Calculated properties

WMo (C2/m), +1.5% uniaxial strain along [010], other dimensions held
functional: PET-OMAD-S (machine-learned potential)
E_strained − E_unstrained: 4.337 meV/atom
σ (uniaxial, tension positive): 5.914 GPa

Pt4NaKSe3S3 (Cm, No. 8), +0.8% biaxial strain in the (001) plane
functional: DFT (PBE)
E_strained − E_unstrained: 0.784 meV/atom
average of the two in-plane principal stresses (tension taken as positive): 0.752 GPa

ordered Sn0.75Si0.25 (P3m1, No. 156), -1% biaxial strain in the (0001) plane
functional: SevenNet-0 (machine-learned potential)
E_strained − E_unstrained: 1.213 meV/atom
average of the two in-plane principal stresses (tension taken as positive): -0.613 GPa

ordered WS0.5Se1.5 (C2/m, No. 12), +3% biaxial strain in the (100) plane
functional: r2SCAN+D3(BJ)
E_strained − E_unstrained: 26.69 meV/atom
average of the two in-plane principal stresses (tension taken as positive): 6.925 GPa

Y3Ni6Si2 (yttrium nickel silicide) (Im-3m, No. 229), +2.4% uniaxial strain along [111]
functional: SevenNet-0 (machine-learned potential)
E_strained − E_unstrained: 3.946 meV/atom
σ (uniaxial, tension positive): 3.372 GPa

Th2N2BrCl (P2_1/m, No. 11), +3% biaxial strain in the (001) plane
functional: MACE-MPA-0 (machine-learned potential)
E_strained − E_unstrained: 13.63 meV/atom
average of the two in-plane principal stresses (tension taken as positive): 3.174 GPa

Cd5SeTe4 (I-4), +3% uniaxial strain along [110]
functional: bond-order (force field)
E_strained − E_unstrained: 3.810 meV/atom
σ (uniaxial, tension positive): 1.247 GPa

double perovskite OsCaBa2O6, +0.5% biaxial strain in the (111) plane
functional: PET-OMat-S (machine-learned potential)
remark: not the ground state
E_strained − E_unstrained: 0.404 meV/atom
average of the two in-plane principal stresses (tension taken as positive): 0.881 GPa

K2PdCl4 (potassium palladium chloride) (P4/mmm, No. 123), -0.75% biaxial strain in the (001) plane
functional: SCAN
E_strained − E_unstrained: 0.431 meV/atom
average of the two in-plane principal stresses (tension taken as positive): -0.200 GPa

CdCl2 (R-3m), +4.5% shear strain between [0001] and [1-100]
functional: DFT-LDA
E_strained − E_unstrained: 0.950 meV/atom
shear stress τ: 0.267 GPa

Hf2ZrTiO8 (hafnium zirconium titanium oxide) (C222, No. 21), +4.5% biaxial strain in the (001) plane, other dimensions held
functional: DFT (PBEsol)
E_strained − E_unstrained: 59.78 meV/atom
average of the two in-plane principal stresses (tension taken as positive): 15.10 GPa

Na4AgCl5 (sodium silver chloride) (Immm, No. 71), -1% uniaxial strain along [010]
functional: PET-OMat-S (machine-learned potential)
E_strained − E_unstrained: 0.289 meV/atom
σ (uniaxial, tension positive): -0.416 GPa

Ba2ZrTiO6 (barium zirconium titanium oxide) (Amm2, No. 38), +0.5% uniaxial strain along [100]
functional: rigid-ion Morse (force field)
remark: doubtful
E_strained − E_unstrained: 0.268 meV/atom
σ (uniaxial, tension positive): 1.221 GPa

ordered Mg0.5Zn0.5O (P3m1, No. 156), +1% biaxial strain in the (11-20) plane
functional: DFT (PBEsol)
E_strained − E_unstrained: 1.198 meV/atom
average of the two in-plane principal stresses (tension taken as positive): 1.793 GPa

ReMo2S5Se, ultrathin sheet, +0.8% biaxial strain in its plane
functional: DFT (PBE)
E_strained − E_unstrained: 1.218 meV/atom
average in-plane stress (tensile positive): 1.103 N/m

Fe2CoPd intermetallic (Cmmm, No. 65), +2% biaxial strain in the (010) plane
functional: PET-OMat-S (machine-learned potential)
E_strained − E_unstrained: 2.420 meV/atom
average of the two in-plane principal stresses (tension taken as positive): 1.446 GPa